DFT results

[r2SCAN] aluminium nitride (Cmc21, No. 36), (001) surface plane (remark: may be polar): surface energy σ = 2.5 J/m²
[r2SCAN] W2N3 (P63/mcm), (10-12) surface: surface energy σ = 2.4 J/m²